Simulation summary

hydroxylated α-cristobalite SiO$_2$(101) (single silanols, 4.9 OH/nm²), band of the umbrella of CH3 bonded to N (2 modes per cell) at the reacting site after the step O-HfCl3* + Me2NNH2 → O-HfCl2(NHNMe2)* + HCl (earlier: HfCl4 binds at O-H and loses Cl as HCl), cell covering 1.6 square nanometres by rev-vdW-DF2 (remark: such values missed their lab check in r2SCAN+rVV10; the product may have lower forms) → intensity-weighted centroid of the harmonic frequencies 1389 1/cm